DFT results

| Crystal | Symmetry | Method | Distance to the next valence band of its spin [eV] |
|---|---|---|---|
| Li3Mg2IrO6 | C2/m | r2SCAN meta-GGA | 0.32 |
| WMo2Cl12 | P-31m, No. 162 | r²SCAN+U+rVV10 | 0.02 |